Computed values

According to r2SCAN, SrCaYRuO6 (No. 7) has a V/N of 13.2 Å^3/atom.
At the r2SCAN level, VCo7 (No. 225) shows a V/N of 11.0 Å^3/atom.
According to isotropic Eliashberg theory in r²SCAN, ThRhGa (No. 189) has a superconducting critical temperature T_c (isotropic Migdal–Eliashberg, r2SCAN) of 0.5 K.
According to r2SCAN, Cu3Ga3SiSe8 (P-4) has a lattice contribution to the thermal conductivity at 300 K, maximized over direction (Boltzmann equation, r2SCAN functional) of 6.50 W/mK.
According to r2SCAN, half-Heusler LuPdSb (No. 216) has an enthalpy of formation of -1.17 eV/atom.
According to AMSET without the carriers' screening of phonons (r²SCAN's bands fitted to HSE06's, with spin-orbit coupling), Cu2Ga2Se3S (No. 5) has an AMSET-calculated electron mobility μ_e at 600 K of 286 cm² V⁻¹ s⁻¹, an n-type Seebeck coefficient S (10¹⁹ cm⁻³, 600 K, AMSET) of -158 μV/K, a μ_e (AMSET, 600 K, second-best axis) of 289 cm² V⁻¹ s⁻¹, a Fröhlich scattering rate for electrons in the pristine material at 600 K of 36.3 per ps, a fraction of electron scattering due to polar phonons in the pure crystal at 600 K of 93 % and an electrical conductivity at an electron concentration of 10¹⁹ cm⁻³ and 600 K (AMSET) of 297 S/cm.
According to r²SCAN+D4, TmOI (No. 129) has a bulk modulus K of 35 GPa.
At the r²SCAN+rVV10 level, LiSc4GeTe4 (I4/m) shows a rigidity modulus of 36 GPa and an elastic modulus of 88 GPa.
At the r2SCAN level, the (100) surface plane of Pd3Te2 (No. 63) shows a specific surface energy of 0.58 J/m2.
According to r2SCAN, antiperovskite Mn3IrN has a net magnetization of 0.00 μ_B/atom.
According to r2SCAN, Ba2PbBiO6 (No. 12) has an enthalpy of formation of -1.96 eV/atom.
According to r2SCAN, BaLa2Sc2O7 (No. 136) has a rigidity modulus of 72 GPa and an elastic modulus of 185 GPa.